With r2SCAN+rVV10, we obtain for HF/hexagonal La2O3(0001) at 5.8 HF nm⁻², from the clean surface (surface area of 1.20 nm² per cell) (remark: a rebuilt layer, which a real surface needn't reach) an E_vac(modified) − E_vac(unmodified), each relative to the potential deep in the slab of -1.49 eV.

With optB86b-vdW on r2SCAN geometries, we obtain for an Au_{i} center in titanium silicon carbide (P63/mmc, no. 194) (remark: not checked against measurements) a dissolution energy of Au, referenced to bulk Au of 1.54 eV.

Calculations on the transition state of the gas-phase protolysis Ni(CH2CHCH2)Cp + (CH3)2NNH2 → Ni(CH3N(CH3)NH)Cp + CH3CHCH2 (singlet path) with ωB97X-D3(BJ) yield a distance between the Ni and C atoms of the bond being broken of 2.04 Å, a MBO of the breaking Ni–C bond of 0.98, a distance between the H and N atoms of the bond being broken of 1.38 Å, a MBO of the breaking H–N bond of 0.34, an interatomic distance R(Ni-N) of the incipient bond of 1.88 Å and a Mayer bond order of the developing nickel–nitrogen bond of 0.73.

Calculations on Sr on Hf's site next to W on Hf's site in monoclinic HfO2 (P21/c) (charge -1, spin 1/2, about C1 symmetry, nucleus: O with 1 W at 1.91 Å, 1 Hf at 2.07 Å and 1 Sr at 2.46 Å, 1.91 Å from the atom with the most spin) with PBEsol on HSE06 geometries (remark: the sign means little, as η is near 1) yield a nuclear quadrupole coupling constant of ¹⁷O of -2.71 MHz.